Simulation summary

formula; symmetry; theory; result
WNb3O6; R3, No. 146; PET-OMAD-S (machine-learned potential); "shear modulus (Hill average) 98.46 GPa; Young's modulus (Hill average) 260.9 GPa; elastic constant C11 315.5 GPa; elastic constant C12 194.1 GPa; elastic constant C13 203.7 GPa; elastic constant C33 424.7 GPa"
InGaCdO4; R3m; r2SCAN; volume 13 Å³/atom
Cr2Te3; R-3, No. 148; PBEsol; lowest optical phonon at the zone centre (negative if imaginary) 83.10 cm⁻¹
Zr4NO; I4_1md, No. 109; r2SCAN; "lattice constant a 7.650 Å; lattice constant c 6.592 Å; density 6.800 g/cm³; mean distance to the nearest neighbour 2.241 Å; shortest distance from N to its first shell of neighbours 2.238 Å; longest distance from N to its first shell of neighbours 2.275 Å"